crystal, space group, theory, E_f [eV per atom]
B1 Ga3 O6, "Pnma, #62", r²SCAN, -2.19
Se1 Ta1 Te1, "Cm, #8", r2SCAN+D4, -0.69